| Crystal | Symmetry | System | Functional | Remark | Result |
|---|---|---|---|---|---|
| PbTiO3 (perovskite) | - | P4mm, relaxed at zero stress, pseudocubic axes a ≤ b ≤ c, monodomain, mechanically clamped response at 0 K | DFT (PBEsol) | the same calculation in r2SCAN+rVV10 missed its lab check; functionals give different forms of the perovskite cell; the cell is polar, so this may be a frozen ferroelectric's response | static ε_r (E ∥ a) 81.5; static κ along the b axis 81.5; static ε_r along c 22.5 |
| amorphous SiO2 surface bearing 4.1 OH per square nanometre | - | etch step (*O)3Si(OH) + HF(g) + NH3(g) → (*O)2SiF(OH) + *OH + NH3(g) (HF breaking the Si-O back bond, with NH3 as the proton's relay), one Si at the site coordinated before the step to O at 1.60, 1.63, 1.64 and 1.64 Å, 1.45 nm² simulation cell | RPBE//r2SCAN+rVV10 | r2SCAN+rVV10 missed its lab check on barriers; a higher saddle may lie on the way; one patch of a glass that a learned potential made; one site of one small amorphous model; the saddle covers only a later part of the step; the surface is metastable, as it has a lower form | energy barrier from the adsorbed state 0.99 eV; transition-state energy vs. reactants at infinite separation -0.21 eV |
| NiCl2 (10-14) with one NiCl2 unit added | - | reaction Ni(hfac)2* → Ni(hfac)2(g) at the added Ni atom (originally bonded to 4 Cl), lateral cell area of 1.44 nm² | HSE06-D3(BJ)//r2SCAN+rVV10 | not checked against measurements; a structure isn't fully relaxed; another spin state is close in energy; crowded by its periodic images | E_des of the etch product 1.56 eV |
| amorphous indium-zinc oxide (1:3 In:Zn) | - | O atom (bonded to 1 In and 3 Zn at 1.91 to 2.11 Å), defect-free, melt-quenched sample 3 | DFT (r2SCAN) | such values missed their lab check; a learned potential made the glass | ¹⁷O quadrupole coupling C_Q (eQV_zz/h) 2.25 MHz; asymmetry η_Q of the quadrupole coupling tensor 0.81 |
| clean AlN(10-10) surface | - | reaction In (adatom) + Al (top layer) → In (top layer) + Al (adatom) (an adatom's exchange into the top layer), 1.23 nm² slab cell | HSE06-D3(BJ)//r2SCAN+rVV10 | not checked against measurements | activation energy 3.02 eV; energy barrier of the reverse step 0.73 eV |
| amorphous indium-zinc oxide (1:1 In:Zn) | - | Zn atom (neighbours O at 1.93, 1.95 and 2.06 Å; H at 1.71 Å; nearest metal Zn at 2.97 Å; 1.71 Å from the defect) at an O vacancy holding one H (charge -1; as H on metal; the missing O was bonded to 1 In and 3 Zn; nearest metals Zn at 1.8 Å, Zn at 2.1 Å, In at 2.2 Å, Zn at 2.4 Å and Zn at 3.3 Å) | DFT (r2SCAN) | such values missed their lab check; a learned potential made the glass; it may ionize in a larger cell; metals trap two of the electrons, and in HSE06 such forms are almost never as stable as charge +1 | ⁶⁷Zn quadrupole coupling constant (C_Q) -17.3 MHz; asymmetry η_Q of the quadrupole coupling tensor 0.83 |
| Si0.5Ge0.5(100), with OH on each dimer's Si and H on its Ge, on alternate sides of the row | - | band of the O-H stretch of OH bonded to Si (4 modes per cell), lateral cell size 1.2 nm² | rev-vdW-DF2 | not checked against measurements; one random arrangement of the alloy | infrared intensity per cell for polarization perpendicular to the surface 55 km/mol |
| ordered Hf0.5Zr0.5O2 | Pc, No. 7 | Y_Hf center, N↑ − N↓ equivalent to 2 μB at q = +1 and 1 μB at q = 0, higher-lying local minimum at q = 0 | HISS | the same atoms are lower as another defect; the carrier changes its orbital on the way; the host also self-traps holes; such barriers missed their lab check, and real ones can be far lower | non-radiative hole-capture barrier by Marcus theory, starting from charge state 0 0.03 eV |